Simulation summary

r²SCAN predicts that Hf2TlC (P63/mmc) has a formation energy from the elements of -0.77 eV per atom.
In the lab, unstrained ZnS (phase not stated) shows a refractive index of 2.356 (Ag-activated). mBJ predicts that 4H-zinc sulphide (P6₃mc) (+1% biaxial strain in the (11-20) plane) has an E_onset (α = 10 μm⁻¹) of 4.914 eV, a reflectance R at λ = 589 nm of 14.05 %, a n at 589 nm of 2.199, an imaginary refractive index (589 nm) of 0.000, a n at 193 nm of 2.916 and an imaginary refractive index (193 nm) of 1.139.
HSE06 gives Hf3TiCr2Si4 (Amm2) (-1% uniaxial strain along [100]) a cell volume per atom of 15.4 Å3/atom.
PET-OMat-S (machine-learned potential) gives CaPb₄S₅ (I4/m) a cell volume per atom of 26.4 Å3/atom.
PBEsol gives Mg₃HgN₂O (P4/mmm) a formation energy from the elements of -1.00 eV per atom.
PBEsol gives ZnSiPAs (Cc) an electron effective mass of 0.34 m_e.
r²SCAN predicts that TaFe₃ (Pm3̄m) has a theoretical VBM–CBM gap of 0.00 eV.
MACE-MPA-0 (machine-learned potential) predicts that MgNi₂O₃ (C2/m) has a cell volume per atom of 9.7 Å3/atom.
PET-OMat-S (machine-learned potential) gives Sc₅RuAg₄ (P4/mmm) a K_0 of 88 GPa.
PBEsol+DMFT predicts that CaMn₂N₃ (Cmcm) has a maximum PM-phase persistent d-shell moment of 0.486 μB, a maximum short-time (τ = 0) d-shell moment of 1.974 μB and a quasiparticle mass enhancement of 1.539.
vdW-DF-cx predicts that Sc2FeAl4Ga2 (I4/mmm) has a density of states N(E) averaged over approximately E_F ± 0.2 eV of 0.514 states/eV per atom.
MACE-MPA-0 (machine-learned potential) predicts that Zr₃Pd₄Si₄ (Immm) (remark: without LO-TO splitting) has a highest phonon wavenumber at q = 0 (without LO–TO splitting) of 385 cm⁻¹.
LDA (VWN) gives Ni₂GeS₄ (Fd3̄m) (+3% biaxial strain in the (001) plane) a density of states N(E) averaged over approximately E_F ± 0.4 eV of 0.671 states/eV per atom.
GFN1-xTB (tight binding) predicts that Al5P3As2 (C2) has a lowest Γ-point phonon frequency excluding acoustic modes (imaginary reported as negative) of 103.2 cm⁻¹.
PBEsol predicts that LaCo₁₂ (I4/mmm) has a formation energy from the elements of 0.02 eV per atom.
r²SCAN gives Nb₃Cr₂Mo₄ (P3̄m1) a stiffness matrix element C44 of 111.8 GPa, a Poisson's ratio from the Hill-averaged bulk and shear moduli of 0.328, an aggregate compressional wave velocity V_P of 6.186 km s⁻¹, a S-wave velocity of the polycrystalline material of 3.129 km s⁻¹ and a θ_D^el of 419.7 K.